Computed values

optB88-vdW//rev-vdW-DF2 run on cyclo[C(CH2CH3)(SiI)CHCHCHCH] adsorbed on Ru/Si-terminated CsCl-type RuSi(110) (remark: the same calculation in rev-vdW-DF2 missed its lab check) finished: formation energy (against CH4(g), SiH4(g), HI(g) and H2(g)) = 4.53 eV
ωB97M-V/SMD//B3LYP-D4 run on aqueous cleavage of the Si-O bond of SiF-O at a corner of the cage Si4O6, whose other corners bear H (a cluster model of SiO2) by HF2⁻, 3 additional explicit water molecules, 1 M etchant, associative pathway, not the lowest path found (remark: this method missed its lab check) finished: Gibbs energy barrier at 25 °C (largest rise from the reactants or any minimum reached first) = 33.2 kJ/mol
PBEsol run on wurtzite AlN, (0001) film at +3% biaxial strain, single domain (remark: not checked against measurements) finished: piezoelectric constant d33,f of a clamped film (along its normal) = 8.55 pm/V
r2SCAN run on gallium zinc oxide (amorphous, 5 Ga per 1 Zn), O atom (bonded to 3 Ga at 1.84 to 1.96 Å) (the lower in coupling of 2 such), pristine structure from quench run 2 (remark: such values missed their lab check; a learned potential made the glass) finished: quadrupole coupling C_Q of ¹⁷O = 4.67 MHz, field-gradient asymmetry η = 0.36
r²SCAN+rVV10 run on NaTaO3 (perovskite), (001)-oriented film under -1% biaxial strain, Pnma phase (remark: not checked against measurements) finished: mean bond length of Na = 2.489 Å, shortest bond of Na = 2.346 Å, effective coordination number of Na = 7.5, largest displacement of Na from its ideal site = 0.16 Å, mean bond length of Ta = 1.974 Å, shortest bond of Ta = 1.969 Å
PBEsol ΔSCF on r²SCAN+rVV10 geometries run on bare amorphous InGaZnO4, surface Ga atom (bonded to 3 O; 1.3 Å below the adsorbate-free surface's top heavy atom) beside reacted AlMe2Cl (split into CH3AlCl (on O) and CH3 (on O)), coverage 0.86 per nm² (remark: its lab check passed, but had no case like this; one small patch, and a learned potential made the glass; other products may be lower) finished: core-level Ga 2p3/2 binding-energy shift (relative to the substrate's own line) = 0.50 eV
r²SCAN+rVV10 run on wurtzite Al0.75Sc0.25N with 8.33% Y on the cation sublattice, (0001) film with ε_xx = ε_yy = 0% in the film plane, one Al32Sc12Y4N48 SQS supercell, all dipoles reversed together via the layered hexagonal structure (remark: not checked against measurements) finished: switching barrier = 275.1 meV per formula unit, energy of the reversed state relative to the start, with the dopants left in place = 14.6 meV per formula unit
ωB97X-D3(BJ) run on activated complex through which MoOCl3 and SiH(CH3)3 exchange ligands in the gas phase to form MoH(O)Cl2 and SiCl(CH3)3, doublet pathway finished: magnitude of the imaginary frequency = 170 cm-1, Mo-Si distance (additional bond between the two reactants) = 3.14 Å, Mo-Si Mayer bond order (additional bond between the two reactants) = 0.22, total Hirshfeld charge on the first reactant's atoms = -0.17 e, net spin population on the first reactant's atoms = 0.99
r²SCAN + a Boltzmann size-effect model run on Cu1 Ni2 Ti1 in Pmmn, upper face (010), I parallel to the (010) plane and ⊥ [100], single grain, diffuse surfaces (p = 0), lattice parameters with a less than b (remark: not checked against measurements; its bulk resistivity comes from a calculation that missed its lab check) finished: square-wire resistivity at 295 K (5 nm wide) = 86.3 μΩ cm, square-wire resistivity at 295 K (10 nm wide) = 56.5 μΩ cm, square-wire resistivity at 295 K (20 nm wide) = 41.6 μΩ cm
rev-vdW-DF2//r²SCAN+rVV10 run on Si0.5Ge0.5(100)-(2×1), with one H on each dimer atom, after adsorbing 1.6 O per nm², removal of one surface atom as GeO(g), 1.23 nm² cell (remark: not checked against measurements; a rebuilt layer, which a real surface needn't reach; an upper bound; one random arrangement of the alloy) finished: removal energy (at the easiest site found, with any ligands taken from the surface) = 4.44 eV
HSE06 on r²SCAN+rVV10 geometries run on GaN:Sc (50 cat%), layered hexagonal structure with the layers fixed flat, in-plane lattice fixed to that of wurtzite (0001) at -1% biaxial strain, one Ga24Sc24N48 special quasirandom structure (remark: this method missed its lab check) finished: calculated band gap (counting any defect levels) = 2.6 eV
optB88-vdW//rev-vdW-DF2 run on H abstraction from adsorbed SiH3OC(CH3)(CHC(CH3)(O)), giving SiH2OC(CH3)(CHC(CH3)(O))* + H*, on Co/Si-terminated CoSi(100) (remark: the same calculation in rev-vdW-DF2 missed its lab check; it probably has a faster way to split) finished: energy of the transition state relative to the gas-phase reactant = -2.62 eV
r²SCAN on r²SCAN+rVV10 geometries run on adsorbate-free Ru(0001), S atom (bonded to H and C, and to 2 Ru of the surface) of intact adsorbed EtSH, coverage 0.99 × 10¹⁴ cm⁻² (remark: at best metastable, as a reacted form is lower) finished: Bader charge of S (ground state) = -0.03 e, Bader charge of S (with the core hole, counting its charge) = -0.24 e, adsorbate's gain of Bader electrons with the core hole (which overstates the charge transfer) = 0.80
HSE06 on r²SCAN+rVV10 geometries run on ZB AlN containing 8.33% neodymium (cation basis), fully relaxed Al44Nd4N48 supercell, one special quasi-random structure (remark: not checked against measurements) finished: energy relative to the wurtzite phase = 55.0 meV per formula unit
PBE0-D3(BJ) on r²SCAN+rVV10 geometries run on a-Si3N4, reaction Si-N + H2 → Si-H + H-N of one molecule with one Si-N bond, for one representative 1.74 Å Si–N bond, attacked Si coordinated by 4 N, leaving N by 3 Si, at 109° and 130° to the breaking bond (remark: not checked against measurements; a learned potential made the glass) finished: energy of the molecule beside the bond before it reacts (relative to the free gas and the empty glass) = 0.53 eV
r²SCAN+rVV10 run on H-terminated Si(100)-(2×1) (one H per dimer atom), etch step (*Si)2(*SiH)Si(OH) + H2O(g) → (*Si)(*SiH)Si(OH)2 + *SiH (H2O breaking the Si-Si back bond), computational cell spanning 1.18 nm² in the surface plane finished: zero-point correction to the activation barrier (from the adsorbed state) = -0.06 eV, zero-point correction to the transition-state energy (relative to the separated reactants) = 0.02 eV, zero-point correction to the adsorption energy before reaction = 0.08 eV, zero-point correction to the reaction energy (from the separated reactants to the product) = 0.02 eV